First-principles data

At the r²SCAN+U level, Mn3Cr2Sn(PO4)6 (P1) shows a tin 5p occupation number per atom of 0.9, an occupied Sn 5p band center relative to the valence band maximum of -7.51 eV, a phosphorus 3p occupation number per atom of 1.0, an occupied P 3p band center relative to the valence band maximum of -6.84 eV, an oxygen 2p occupation number per atom of 5.1 and an occupied O 2p band center relative to the valence band maximum of -4.68 eV.